Computed values

ZnCrO3 (R-3) was studied in PBEsol, where its volume per atom equals 10 Å³/atom. Within GFN1-xTB (tight binding), trigonal SiGe4C (#156) (at 4.5 GPa) is found to have a volume per atom of 19 Å³/atom. cubic MgYAu2 (#225) was studied in SCAN+rVV10, where its volume per atom equals 20 Å³/atom. Within mBEEF, trigonal PbSi2CGe2 (#156) (+2% biaxial strain in the (11-20) plane) is found to have a volume per atom of 21 Å³/atom. Within PBEsol, trigonal CsHgInCl6 (#149) is found to have a volume per atom of 34 Å³/atom. MnAl (P4/mmm) was studied in rVV10, where its volume per atom equals 13 Å³/atom. tetragonal Ti2Rh4Ni2B (#139) was studied in HSE06, where its volume per atom equals 12 Å³/atom. Within PET-OMAD-S+D3(BJ) (machine-learned potential), monoclinic Ba3Sr3SSe3Te2 (#8) is found to have a volume per atom of 33 Å³/atom. Within TM, zincblende magnesium selenide (+2.4% biaxial strain in the (111) plane) is found to have a volume per atom of 27 Å³/atom. Within r2SCAN, triclinic Al4Se5S (#1) is found to have a volume per atom of 25 Å³/atom. tetragonal MgCdTe2 (#115) was studied in r²SCAN-L, where its volume per atom equals 34 Å³/atom. Within r2SCAN, orthorhombic TiNb2Al9 (#69) (at 5 GPa) is found to have a volume per atom of 15 Å³/atom.